{"compound": "AlBN2", "space_group": "#160", "system": "+3% biaxial strain in the (0001) plane, other dimensions held", "method": "DFT-PBEsol", "strain energy [meV per atom]": 26.37, "⟨σ∥⟩ (tension positive) [GPa]": 16.30}
{"compound": "B1 CaO", "system": "+3% uniaxial strain along [001]", "method": "DFT-PBE", "strain energy [meV per atom]": 6.088, "uniaxial tensile stress (negative in compression) [GPa]": 4.297}